crystal	case	theory	remark	result
Ge wet-etch step modeled by Ge-Ge cleavage of the Ge(GeH3)(OH)F-GeH3 cluster with HF in water	1 M etchant, 3 more waters treated explicitly, associative channel	ωB97M-V/SMD//B3LYP-D4	this method missed its lab check	Gibbs energy of the reactant complex relative to the separated reactants (25 °C) 21.9 kJ/mol; Gibbs energy of the first intermediate relative to the separated reactants (adduct, 25 °C) 35.0 kJ/mol; Gibbs energy of the second transition state relative to the separated reactants (Ge-Ge breaks, 25 °C) 138.6 kJ/mol; Gibbs energy of the second intermediate relative to the separated reactants (with the bond broken and a new group on the center, 25 °C) 128.4 kJ/mol; Gibbs energy of the product complex relative to the separated reactants (25 °C) 0.7 kJ/mol
dissociation of adsorbed H2O into adsorbed OH and H on CO-precovered Ir(111) (7.8 CO per nm²)	cell cross-section 1.03 nm^2	rev-vdW-DF2	this method missed its lab check on clean surfaces' barriers; the layer rearranges into a higher form than its reference, and a lower one may exist; it binds differently on the clean surface	energy of the transition state less that on the clean surface, both relative to the gas 0.32 eV